{"formula": "rhombohedral InGaAsBi", "sg": "R3m, No. 160", "xc": "DFT (PBE)", "unit-cell parameter a [angstrom]": 4.458, "unit-cell edge length c [angstrom]": 21.83}
{"formula": "orthorhombic Nb₃Al₅", "sg": "Pmmm, No. 47", "xc": "DFT (PBEsol)", "unit-cell parameter a [angstrom]": 3.832, "b-axis lattice constant [angstrom]": 4.037, "unit-cell edge length c [angstrom]": 8.294}
{"formula": "hexagonal ScMnSi", "sg": "P6̄2m, No. 189", "case": "As(Si) (next to 3 Mn and 6 Sc), As doping level: 16.7%", "xc": "DFT (PBEsol)", "unit-cell parameter a [angstrom]": 6.449, "unit-cell edge length c [angstrom]": 3.783, "average distance from the dopant site to its 9 nearest neighbors [angstrom]": 2.673, "per-atom volume change ΔV/V0 [%]": 0.242}
{"formula": "triclinic Pb₅SnS₃Se₃", "sg": "P1, No. 1", "case": "Br(S) (next to 5 Pb and 1 Sn), 1/6 substitution", "xc": "DFT (PBEsol)", "unit-cell parameter a [angstrom]": 4.292, "b-axis lattice constant [angstrom]": 7.398, "unit-cell edge length c [angstrom]": 11.13, "average distance from the dopant site to its 6 nearest neighbors [angstrom]": 3.131, "per-atom volume change ΔV/V0 [%]": 2.119}